1. SnGe (tin germanide) (space group C2/m), under 6 GPa pressure: r2SCAN meta-GGA (remark: without LO-TO splitting) top zone-centre optical mode 299 cm⁻¹
2. Au₂CuIn intermetallic (space group I4/mmm): r2SCAN+rVV10 calculated VBM–CBM gap 0.00 eV
3. SrMgHfPt₂ intermetallic (space group I-4m2): r2SCAN meta-GGA bulk resistivity at room temperature 31.0 uOhm cm
4. CdZn₃S₄ (cadmium zinc sulfide) (space group Amm2): DFT-LDA (remark: doubtful: it includes the strain energy of another functional's geometry) ΔEf -0.81 eV atom⁻¹